First-principles data

| Compound | Case | Method | Remark | ¹⁷O QCC (C_Q) [MHz] |
|---|---|---|---|---|
| amorphous InGaZnO₄ cooled from the melt at 270 K/ps | O atom (bonded to 2 Ga and 2 Zn; 3.09 Å from the defect) at an O vacancy holding one H (charge +1; as H on metal; the missing O was bonded to 2 In, 1 Ga and 1 Zn; nearest metals In at 2.0 Å, Zn at 2.2 Å, In at 2.8 Å, Ga at 3.3 Å and Ga at 3.5 Å) | LAK on r²SCAN geometries | such values missed their lab check; a learned potential made the glass; includes a lasting rearrangement of the glass | 3.21 |